Hf3ZrS5Se3 (P3m1), neutral S-on-Se antisite (site 2 of 3), 36-atom cell, from the pure elements
functional: r²SCAN+D3(BJ)
formation energy: -0.5 eV

CdZnGeO4 (Cm), neutral O vacancy (site 2 of 8), 28-atom cell, from the pure elements
functional: r²SCAN+D3(BJ)-ATM
formation energy: 3.4 eV